Simulation summary

Crystal & Space group & Functional & Result \\
\hline
Cu2Na3O4 & P2_1/c, #14 & r2SCAN & electrons per atom (filled shells, Cu 3d) 9.1; band centre from the valence band top (filled shells, Cu 3d) -3.34 eV; electrons per atom (filled shells, O 2p) 5.2; band centre from the valence band top (filled shells, O 2p) -3.32 eV \\
Ge2Ir2La4Sn3 & C2/m, #12 & r2SCAN & electrons per atom (filled shells, Sn 5s) 1.4; band centre from the Fermi level (filled shells, Sn 5s) -7.43 eV; electrons per atom (filled shells, Sn 5p) 2.7; band centre from the Fermi level (filled shells, Sn 5p) -2.19 eV; electrons per atom (filled shells, Ge 4s) 1.4; band centre from the Fermi level (filled shells, Ge 4s) -8.68 eV \\
Cl11Hg5Tl & C2/m, #12 & r2SCAN+rVV10 & electrons per atom (filled shells, Tl 6s) 2.0; band centre from the valence band top (filled shells, Tl 6s) -2.85 eV; electrons per atom (filled shells, Tl 6p) 0.7; electrons per atom (filled shells, Hg 5d) 9.9; band centre from the valence band top (filled shells, Hg 5d) -5.46 eV; electrons per atom (filled shells, Cl 3p) 5.5 \\
CdO3Se & P2_1/c, #14 & r2SCAN & electrons per atom (filled shells, Cd 4d) 9.9; band centre from the valence band top (filled shells, Cd 4d) -6.07 eV; electrons per atom (filled shells, Se 4p) 2.1; band centre from the valence band top (filled shells, Se 4p) -4.52 eV; electrons per atom (filled shells, O 2p) 5.0; band centre from the valence band top (filled shells, O 2p) -2.47 eV \\
CaAuIn4 & Pmma & r2SCAN & electrons per atom (filled shells, Au 5d) 9.6; band centre from the Fermi level (filled shells, Au 5d) -5.12 eV; electrons per atom (filled shells, In 5s) 1.3; band centre from the Fermi level (filled shells, In 5s) -5.32 eV; electrons per atom (filled shells, In 5p) 2.1; band centre from the Fermi level (filled shells, In 5p) -3.20 eV \\
Sc3Ag4Ge2Si2 & Immm & r2SCAN & electrons per atom (filled shells, Sc 3d) 1.9; band centre from the Fermi level (filled shells, Sc 3d) -2.04 eV; electrons per atom (filled shells, Ag 4d) 9.7; band centre from the Fermi level (filled shells, Ag 4d) -5.90 eV; electrons per atom (filled shells, Ge 4s) 1.4; band centre from the Fermi level (filled shells, Ge 4s) -9.13 eV \\
CuH10O16P4 & P-1, #2 & r2SCAN+U+rVV10 & electrons per atom (filled shells, Cu 3d) 9.2; band centre from the valence band top (filled shells, Cu 3d) -2.79 eV; electrons per atom (filled shells, H 1s) 0.4; band centre from the valence band top (filled shells, H 1s) -7.58 eV; electrons per atom (filled shells, P 3p) 1.1; band centre from the valence band top (filled shells, P 3p) -5.64 eV \\
Y4FeGa6Ge6 & Im-3m & r2SCAN & electrons per atom (filled shells, Ga 4p) 1.9; band centre from the Fermi level (filled shells, Ga 4p) -4.16 eV; electrons per atom (filled shells, Ge 4s) 1.4; band centre from the Fermi level (filled shells, Ge 4s) -8.69 eV; electrons per atom (filled shells, Ge 4p) 2.7; band centre from the Fermi level (filled shells, Ge 4p) -3.46 eV \\
C2GeV3 & P6_3/mmc, #194 & r2SCAN & electrons per atom (filled shells, C 2p) 3.3; band centre from the Fermi level (filled shells, C 2p) -4.74 eV \\
O6Ra2UY & I4/m, #87 & r2SCAN+U & electrons per atom (filled shells, O 2p) 4.9; band centre from the valence band top (filled shells, O 2p) -2.76 eV \\
Ca2In2O5 & Pnma, #62 & r2SCAN & electrons per atom (filled shells, In 5s) 0.6; band centre from the valence band top (filled shells, In 5s) -5.00 eV; electrons per atom (filled shells, In 5p) 0.8; band centre from the valence band top (filled shells, In 5p) -3.00 eV; electrons per atom (filled shells, O 2p) 5.1; band centre from the valence band top (filled shells, O 2p) -1.97 eV \\
Ta2Ir3B5 & Imm2 & r2SCAN & electrons per atom (filled shells, Ta 5d) 3.9; band centre from the Fermi level (filled shells, Ta 5d) -3.67 eV; electrons per atom (filled shells, Ir 5d) 7.8; band centre from the Fermi level (filled shells, Ir 5d) -4.02 eV; electrons per atom (filled shells, B 2p) 2.5; band centre from the Fermi level (filled shells, B 2p) -4.84 eV \\
PtAu3Sn6 & P21/c & r2SCAN & electrons per atom (filled shells, Sn 5p) 2.5; band centre from the Fermi level (filled shells, Sn 5p) -3.35 eV \\
Zr2(PO4)2(SO4) & Cc & r2SCAN & electrons per atom (filled shells, O 2p) 4.9; band centre from the valence band top (filled shells, O 2p) -2.85 eV \\
AgIn4Zr5 & P4/mmm, #123 & r2SCAN & electrons per atom (filled shells, Zr 4d) 3.1; band centre from the Fermi level (filled shells, Zr 4d) -1.59 eV; electrons per atom (filled shells, Ag 4d) 9.7; band centre from the Fermi level (filled shells, Ag 4d) -5.29 eV; electrons per atom (filled shells, In 5s) 1.1; band centre from the Fermi level (filled shells, In 5s) -6.19 eV \\
Mg17PtAl11 & Cm & r2SCAN & electrons per atom (filled shells, Pt 5d) 9.3; band centre from the Fermi level (filled shells, Pt 5d) -3.90 eV; electrons per atom (filled shells, Al 3p) 3.1; band centre from the Fermi level (filled shells, Al 3p) -3.21 eV \\
BiCaCl6Tl & P-31c, #163 & r2SCAN+rVV10 & electrons per atom (filled shells, Tl 6s) 2.0; band centre from the valence band top (filled shells, Tl 6s) -2.86 eV; electrons per atom (filled shells, Tl 6p) 0.7; electrons per atom (filled shells, Bi 6s) 2.0; band centre from the valence band top (filled shells, Bi 6s) -9.15 eV; electrons per atom (filled shells, Bi 6p) 1.8 \\
Al3Hf2Pd & P6_3/mmc, #194 & r2SCAN & electrons per atom (filled shells, Hf 5d) 3.1; band centre from the Fermi level (filled shells, Hf 5d) -1.83 eV; electrons per atom (filled shells, Pd 4d) 9.2; band centre from the Fermi level (filled shells, Pd 4d) -3.99 eV; electrons per atom (filled shells, Al 3p) 2.3; band centre from the Fermi level (filled shells, Al 3p) -3.46 eV \\
CuP2Pa & I4/mmm, #139 & r2SCAN & electrons per atom (filled shells, Pa 6d) 3.1; electrons per atom (filled shells, Pa 5f) 1.9; band centre from the Fermi level (filled shells, Pa 5f) -1.68 eV; electrons per atom (filled shells, Cu 3d) 9.7; band centre from the Fermi level (filled shells, Cu 3d) -4.17 eV; electrons per atom (filled shells, P 3p) 3.4 \\
Ge2Sb2TaTi & P4mm, #99 & r2SCAN & electrons per atom (filled shells, Ti 3d) 3.1; band centre from the Fermi level (filled shells, Ti 3d) -1.72 eV; electrons per atom (filled shells, Ta 5d) 4.2; band centre from the Fermi level (filled shells, Ta 5d) -2.63 eV; electrons per atom (filled shells, Ge 4s) 1.3; band centre from the Fermi level (filled shells, Ge 4s) -8.98 eV \\
CoAl2O4 & P3m1 & r2SCAN+U & electrons per atom (filled shells, Co 3d) 7.2; band centre from the valence band top (filled shells, Co 3d) -2.84 eV; electrons per atom (filled shells, Al 3p) 0.7; band centre from the valence band top (filled shells, Al 3p) -5.30 eV; electrons per atom (filled shells, O 2p) 5.2; band centre from the valence band top (filled shells, O 2p) -4.25 eV \\
CaGe4LaNi2 & Amm2, #38 & r2SCAN & electrons per atom (filled shells, La 5d) 2.3; band centre from the Fermi level (filled shells, La 5d) -2.78 eV; electrons per atom (filled shells, La 4f) 0.2; band centre from the Fermi level (filled shells, La 4f) -1.83 eV; electrons per atom (filled shells, Ni 3d) 8.9; band centre from the Fermi level (filled shells, Ni 3d) -2.17 eV \\
Hf3TiSi4 & Pm & r2SCAN & electrons per atom (filled shells, Hf 5d) 3.4; band centre from the Fermi level (filled shells, Hf 5d) -2.77 eV; electrons per atom (filled shells, Ti 3d) 3.0; band centre from the Fermi level (filled shells, Ti 3d) -1.95 eV; electrons per atom (filled shells, Si 3p) 2.9; band centre from the Fermi level (filled shells, Si 3p) -4.11 eV \\
Cs2Y6N2Te7 & C2/m & r2SCAN+rVV10 & electrons per atom (filled shells, Te 5s) 1.7; band centre from the valence band top (filled shells, Te 5s) -10.49 eV; electrons per atom (filled shells, Te 5p) 4.8; band centre from the valence band top (filled shells, Te 5p) -1.97 eV \\
Ti2FeIr2CuIn2 & P-4m2 & r2SCAN & electrons per atom (filled shells, Cu 3d) 9.7; band centre from the Fermi level (filled shells, Cu 3d) -3.34 eV; electrons per atom (filled shells, In 5s) 1.2; band centre from the Fermi level (filled shells, In 5s) -7.02 eV; electrons per atom (filled shells, In 5p) 2.6; band centre from the Fermi level (filled shells, In 5p) -3.66 eV \\
AlF5Pb & I4/m, #87 & r2SCAN & electrons per atom (filled shells, Pb 6s) 1.9; band centre from the valence band top (filled shells, Pb 6s) -3.78 eV; electrons per atom (filled shells, Pb 6p) 0.6; band centre from the valence band top (filled shells, Pb 6p) -3.08 eV; electrons per atom (filled shells, Al 3p) 0.5; band centre from the valence band top (filled shells, Al 3p) -3.98 eV \\
Rb2TeSe2 & Cmc21 & r2SCAN+rVV10 & electrons per atom (filled shells, Rb 4p) 6.0; band centre from the valence band top (filled shells, Rb 4p) -10.97 eV; electrons per atom (filled shells, Te 5s) 1.8; band centre from the valence band top (filled shells, Te 5s) -11.10 eV; electrons per atom (filled shells, Te 5p) 4.0; band centre from the valence band top (filled shells, Te 5p) -2.91 eV \\
Li2CaSiO4 & I-42m & r2SCAN & electrons per atom (filled shells, Si 3p) 0.9; band centre from the valence band top (filled shells, Si 3p) -3.56 eV; electrons per atom (filled shells, O 2p) 5.3; band centre from the valence band top (filled shells, O 2p) -1.95 eV \\
Rb3Ca2PbF9 & P-3m1 & r2SCAN & electrons per atom (filled shells, F 2p) 5.8; band centre from the valence band top (filled shells, F 2p) -2.57 eV \\
Fr2MoOCl5 & I4mm & r2SCAN+U+rVV10 & electrons per atom (filled shells, Mo 4d) 3.8; band centre from the valence band top (filled shells, Mo 4d) -3.71 eV; electrons per atom (filled shells, O 2p) 4.5; band centre from the valence band top (filled shells, O 2p) -3.68 eV; electrons per atom (filled shells, Cl 3p) 5.5; band centre from the valence band top (filled shells, Cl 3p) -1.61 eV \\
K2Po2Zn & Ibam, #72 & r2SCAN+rVV10 & electrons per atom (filled shells, K 3p) 6.0; band centre from the valence band top (filled shells, K 3p) -13.96 eV; electrons per atom (filled shells, Zn 3d) 10; band centre from the valence band top (filled shells, Zn 3d) -6.62 eV; electrons per atom (filled shells, Po 6p) 5.2; band centre from the valence band top (filled shells, Po 6p) -1.23 eV \\
Cu4Ga4Ti3 & Immm, #71 & r2SCAN & electrons per atom (filled shells, Ga 4p) 2.7; band centre from the Fermi level (filled shells, Ga 4p) -3.38 eV \\